B1 LiF / BLYP / longitudinal elastic wave velocity 7.01 km s⁻¹ / transverse sound velocity 4.15 km s⁻¹ / Debye temperature (ΘD) 661 K [experiment: longitudinal speed of sound 7.2 km/s (298 K), transverse speed of sound 4.31 km/s, Debye temperature 730 K (calorimetric, near 0 K, from T^3 law)]